Calculated properties

Crystal, System, Theory, Remark, Energy relative to AbC AbC stacking [meV per unit cell], Interlayer spacing between the facing atomic planes [Å]
bilayer of CdI₂-type ZnBr₂ on HfSe₂ with parallel layers in AbC/BcA stacking, "stacking written from the bottom layer up, anion sites capitalized, lattice mismatch fully accommodated by strain", rev-vdW-DF2, not checked against measurements; sensitive to the choice of valence shells, 11.58, 3.235